Computed values

Calculations on an aluminum dopant on a tin site (Al_Sn) (4-fold site) in C5 Ge1 Si4 Sn2 in #6 (substitution level 1/4) with r2SCAN meta-GGA yield a substitution energy of -1.4 eV.
With PET-OMat-S (machine-learned potential), we obtain for Zn substituting for Na in K2NaAlF6 in Fm-3m (1 in 4) a substitution energy of 4.0 eV.